formula  system  method  remark  result
bare tungsten(110)  dicarbonyl(methylcyclopentadienyl)(nitrosyl)molybdenum adsorbed on a full inhibitor layer of bis(dimethylamino)dimethylsilane (bound by SiMe2(NMe2)2 → SiC4H12N* + C2H6N*; 1.3 per nm²), less one molecule per cell,, 1.48 nm² cell  transition-state theory on optB88-vdW//r2SCAN+rVV10  not checked against measurements; with estimated vibrations  Arrhenius activation energy of molecular desorption at 250 °C 4.17 eV; lg(k$_{des}$/s⁻¹), molecular desorption, T = 150 °C -27.6; lg(k$_{des}$/s⁻¹), molecular desorption, T = 250 °C -18.1; lg(k$_{des}$/s⁻¹), molecular desorption, T = 350 °C -11.7
amorphous SiO$_{2}$ with 4.1×10¹⁴ OH/cm²  HfCl4 adsorbed on a full inhibitor layer of HCOOH (bound by HCOOH + OH* → CHO2* + H2O; 4.1 per nm²), less one molecule per cell,, 1.45 nm² cell  transition-state theory on rev-vdW-DF2//r2SCAN+rVV10  not checked against measurements; one patch of a glass that a learned potential made; the slab has a lower form; with estimated vibrations  Arrhenius activation energy of molecular desorption at 250 °C 0.89 eV; lg(k$_{des}$/s⁻¹), molecular desorption, T = 150 °C 7.1; lg(k$_{des}$/s⁻¹), molecular desorption, T = 250 °C 9.2; lg(k$_{des}$/s⁻¹), molecular desorption, T = 350 °C 10.5
bare ruthenium(0001)  trichloro(cyclopentadienyl)hafnium adsorbed on a full inhibitor layer of aniline (bound by aniline → C6H6N* + ½ H2; 1.9 per nm²), less one molecule per cell,, 1.57 nm² cell  transition-state theory on optB88-vdW//r2SCAN+rVV10  not checked against measurements; with estimated vibrations  Arrhenius activation energy of molecular desorption at 250 °C 2.13 eV; lg(k$_{des}$/s⁻¹), molecular desorption, T = 150 °C -6.3; lg(k$_{des}$/s⁻¹), molecular desorption, T = 250 °C -1.4; lg(k$_{des}$/s⁻¹), molecular desorption, T = 350 °C 1.9
amorphous HfO2 with 6.7 OH per nm²  tetrakis(dimethylamido)hafnium adsorbed on a full inhibitor layer of 3-hexyne (bound by hexyne + H* → C6H11*; 2.5 per nm²), 1.19 nm² cell  transition-state theory on ωB97M-V//r2SCAN+rVV10  not checked against measurements; one patch of a glass that a learned potential made; with estimated vibrations  Arrhenius activation energy of molecular desorption at 250 °C 0.75 eV; lg(k$_{des}$/s⁻¹), molecular desorption, T = 150 °C 10.2; lg(k$_{des}$/s⁻¹), molecular desorption, T = 250 °C 11.9; lg(k$_{des}$/s⁻¹), molecular desorption, T = 350 °C 13.1
amorphous Al2O3 with 7.2 OH per nm²  trimethylgallium adsorbed, 1.11 nm² cell  transition-state theory on ωB97M-V//r2SCAN+rVV10  not checked against measurements; includes a surface proton's move; one patch of a glass that a learned potential made; the slab has a lower form  Arrhenius activation energy of molecular desorption at 250 °C 1.21 eV; lg(k$_{des}$/s⁻¹), molecular desorption, T = 150 °C 4.0; lg(k$_{des}$/s⁻¹), molecular desorption, T = 250 °C 6.7; lg(k$_{des}$/s⁻¹), molecular desorption, T = 350 °C 8.6; lg(k$_{des}$/s⁻¹), molecular desorption, T = 450 °C 9.9
a-Si$_{3}$N$_{4}$ slab terminated by NH$_{2}$ (4.3 nm⁻²) and NH (4.3 nm⁻²)  tetrakis(dimethylamido)titanium adsorbed on a full inhibitor layer of acetic acid (bound by AcOH + NH2* → C2H3O2* + NH3; 4.3 per nm²), less one molecule per cell,, 1.16 nm² cell  transition-state theory on ωB97M-V//r2SCAN+rVV10  not checked against measurements; one patch of a glass that a learned potential made; the slab has a lower form; with estimated vibrations  Arrhenius activation energy of molecular desorption at 250 °C 0.89 eV; lg(k$_{des}$/s⁻¹), molecular desorption, T = 150 °C 8.2; lg(k$_{des}$/s⁻¹), molecular desorption, T = 250 °C 10.3; lg(k$_{des}$/s⁻¹), molecular desorption, T = 350 °C 11.6